{"compound": "Sc4In2O (001)", "space_group": "I4/mmm", "system": "7.5-Å-thick slab", "method": "r²SCAN+D3(BJ)-ATM", "surface energy γ [J m-2]": 0.91}
{"compound": "Ta4W5", "space_group": "P-3m1", "system": "(10-10) surface, 11.7 Å film", "method": "EAM (force field)", "surface energy γ [J m-2]": 2.69}
{"compound": "LaYRuPd (110)", "space_group": "F-43m", "system": "4.9-Å-thick slab", "method": "GGA-PBEsol", "surface energy γ [J m-2]": 0.95}
{"compound": "Sr2PtH6 (110)", "space_group": "Cmce", "system": "7.7-Å-thick slab", "method": "HSE06 hybrid DFT", "surface energy γ [J m-2]": 0.58}
{"compound": "Pt7Ga2Sn", "space_group": "I4/mmm", "system": "(100) surface, 4.0 Å film", "method": "GGA-PBEsol", "surface energy γ [J m-2]": 1.75}
{"compound": "SrHOBr (11-20)", "space_group": "P63mc", "system": "4.1-Å-thick slab", "method": "SevenNet-0 (machine-learned potential)", "surface energy γ [J m-2]": 0.35}
{"compound": "B3N2As (100)", "space_group": "I-4m2", "system": "5.7-Å-thick slab", "method": "LAK", "remark": "doubtful: it includes the strain energy of another functional's geometry", "surface energy γ [J m-2]": 0.53}
{"compound": "TiRuRhAl (110)", "space_group": "F-43m", "system": "4.3-Å-thick slab", "method": "r²SCAN+rVV10", "remark": "doubtful: it includes the strain energy of another functional's geometry", "surface energy γ [J m-2]": 2.75}
{"compound": "Mg2Pd4Sn3 (110)", "space_group": "C2/m", "system": "7.8-Å-thick slab", "method": "r²SCAN+SOC", "remark": "doubtful: it includes the strain energy of another functional's geometry", "surface energy γ [J m-2]": 0.96}
{"compound": "Co5GeSi4 (110)", "space_group": "P4/m", "system": "4.5-Å-thick slab", "method": "r2SCAN meta-GGA", "surface energy γ [J m-2]": 2.10}
{"compound": "Pd8As2P (100)", "space_group": "C2/m", "system": "20.2-Å-thick slab", "method": "optB88-vdW", "remark": "doubtful: it includes the strain energy of another functional's geometry", "surface energy γ [J m-2]": 1.13}
{"compound": "Ta4N5 (100)", "space_group": "I4/m", "system": "13.6-Å-thick slab", "method": "r²SCAN+SOC", "remark": "doubtful: it includes the strain energy of another functional's geometry", "surface energy γ [J m-2]": 2.29}
{"compound": "YNb2B6 (10-10)", "space_group": "P6/mmm", "system": "18.8-Å-thick slab", "method": "HSE06 hybrid DFT", "remark": "doubtful: it includes the strain energy of another functional's geometry", "surface energy γ [J m-2]": 3.91}
{"compound": "Ba4Sr4Ca5", "space_group": "I4/m", "system": "(100) surface, 7.4 Å film", "method": "GGA-PBEsol", "surface energy γ [J m-2]": 0.41}
{"compound": "Sc2RhGeSi", "space_group": "C2/m", "system": "(001) surface, 8.4 Å film", "method": "HSE06 hybrid DFT", "remark": "doubtful: it includes the strain energy of another functional's geometry", "surface energy γ [J m-2]": 1.34}
{"compound": "CrFe5Al4 (110)", "space_group": "P4/mmm", "system": "8.0-Å-thick slab", "method": "GGA-PBEsol", "remark": "doubtful", "surface energy γ [J m-2]": 2.46}
{"compound": "BaZrP2 (11-20)", "space_group": "R-3m", "system": "7.8-Å-thick slab", "method": "PET-OMAD-S (machine-learned potential)", "surface energy γ [J m-2]": 0.79}
{"compound": "cementite-type Cr3C (001)", "system": "4.5-Å-thick slab", "method": "MACE-MPA-0 (machine-learned potential)", "surface energy γ [J m-2]": 3.03}
{"compound": "TiMoAl4 (110)", "space_group": "Imma", "system": "8.2-Å-thick slab", "method": "GGA-PBEsol", "surface energy γ [J m-2]": 1.95}
{"compound": "V2Ru (10-10)", "space_group": "P-3m1", "system": "10.9-Å-thick slab", "method": "MACE-MPA-0 (machine-learned potential)", "surface energy γ [J m-2]": 2.78}
{"compound": "SrLa7", "space_group": "Immm", "system": "(100) surface, 9.2 Å film", "method": "MS1", "remark": "doubtful: it includes the strain energy of another functional's geometry", "surface energy γ [J m-2]": 0.72}
{"compound": "BiSO (100)", "space_group": "I4/mmm", "system": "3.9-Å-thick slab", "method": "GGA-PBEsol", "surface energy γ [J m-2]": 0.41}
{"compound": "Fr3OI", "space_group": "P63/mmc", "system": "(10-10) surface, 7.0 Å film", "method": "GGA-PBEsol", "surface energy γ [J m-2]": 0.08}
{"compound": "Ag3Cu7", "space_group": "P4/mmm", "system": "(110) surface, 8.0 Å film", "method": "r2SCAN meta-GGA", "surface energy γ [J m-2]": 1.36}